[Ru(C3H4N2)2(OH)(H2O)3]²⁺(aq), octahedral, doublet, ligand bound by 2 ring N, protonated at ring N ×2; ligand, in any protonation state: imidazole
functional: B3LYP-D4/C-PCM with no outer waters
shortest bond length from Ru to the ligand's ring N: 2.025 Å
longest bond length from Ru to the ligand's ring N: 2.035 Å
bond length from Ru to hydroxide: 1.924 Å
shortest bond length from Ru to water: 2.131 Å
longest bond length from Ru to water: 2.158 Å

hydroxylated monoclinic ZrO2(-111), with 4.5 bridging OH per nm², reaction O-H* + ZrCp(NMe2)3 → O-Zr(C5H5)(NMe2)2* + HNMe2 (first ligand exchange), 1.33 nm² cell
functional: RPBE//r²SCAN+rVV10
remark: r2SCAN+rVV10 missed its lab check on barriers; the path ends above the lowest product, and the step's own rise may be far lower; the saddle covers only part of the step; the saddle may be that of another motion
overall barrier (largest rise from any state to a later one, desorption included): 1.26 eV

boron nitride in No. 216, B knock-on, individual trajectory, 184-atom cell, T = 0 K, struck atom bound to 4 N atoms and given 39.1 eV of kinetic energy, directed about 3° from [111] and 3° from the direction of a bonding partner, N atom 1.6 Å forward along the recoil axis at a lateral offset of 0.1 Å
functional: r²SCAN molecular dynamics
time of the highest potential energy: 36.9 fs
distance of the struck atom from its site (at the highest potential energy): 0.67 Å
closest B-B approach in the cell: 1.90 Å
closest B-N approach in the cell: 0.86 Å
closest N-N approach in the cell: 1.23 Å

alpha-aluminum oxide, Nb at the Al position (Nb_{Al}), charge +1, spin 1/2, about C1 symmetry, nucleus: Al with 6 O at 1.82 to 2.01 Å, 2.87 Å from the atom with the most spin
functional: PBEsol on HSE06 geometries
remark: the isotropic part lacks core polarization
isotropic ²⁷Al hyperfine coupling a: 19.5 MHz
axial ²⁷Al hyperfine coupling b (A∥ = a + 2b): 0.81 MHz